Computed values

At the HSE06 on r2SCAN geometries level, an In atom (bonded to 5 O at 2.08 to 2.33 Å) in a-In–Ga–Zn–O with cation ratio In:Ga:Zn = 5:1:6 (defect-free, quenched sample 5) (remark: such values missed their lab check, which had only other elements; a learned potential made the glass) shows a quadrupole coupling C_Q of ¹¹⁵In of 321 MHz.
At the r2SCAN level, an In atom (bonded to 6 O; 3.61 Å from the defect) at interstitial H (charge -1; as H on metal; nearest metals In at 1.8 Å, In at 1.9 Å, Ga at 2.8 Å, In at 3.1 Å and In at 3.4 Å) in amorphous In-Ga-O with In:Ga = 3:1 (remark: such values missed their lab check, which had only other elements; a learned potential made the glass; usually not the lowest form at this charge) shows a quadrupole coupling C_Q of ¹¹⁵In of -379 MHz and a field-gradient asymmetry η of 0.54.